Simulation summary

ordered Ta$_{0.5}$Nb$_{0.5}$Mo$_5$ in C2/m | SOGGA | density of electronic states g(E) within roughly 0.4 eV on either side of the Fermi level: 0.549 states/eV per atom
Mn$_2$Ge in P6$_3$/mmc, arsenic replacing germanium, with 25% arsenic | HSE06 | density of electronic states g(E) within roughly 0.4 eV on either side of the Fermi level: 0.569 states/eV per atom | spin polarization ratio near the Fermi energy: -48.22 % | total spin moment per cell: 33.67 Bohr magnetons | maximum atom-resolved spin moment: 4.272 Bohr magnetons
La3PSe2 in Immm | PBEsol | lowest optical phonon frequency at Γ (imaginary shown as negative): 76.49 cm⁻¹
Zr$_5$Fe$_4$Rh in P4/mmm, (101)-oriented surface, d$_{slab}$ = 6.2 Å | PBEsol | total magnetic moment per atom: 0.46 μ_B/atom
ordered Ga$_{0.5}$Al$_{0.5}$Sb in Pmn2$_1$ | LAK | directional harmonic mean hole mass ⟨1/m$_h$*⟩⁻¹: 0.173 m_0
ScHfCoZn in P4mm | r2SCAN+rVV10 (remark: doubtful: it includes the strain energy of another functional's geometry) | heat of formation: -0.36 eV per atom
TaNiSi in P-62m, neutral silicon-site vacancy (next to 3 Ni and 6 Ta), pure-element reservoirs, 27-atom supercell | PBEsol | defect formation energy: 3.09 eV
germanium ditelluride (GeTe$_2$) in I-42d, (110)-oriented surface, d$_{slab}$ = 8.3 Å | SCAN | electron affinity χ: 4.19 eV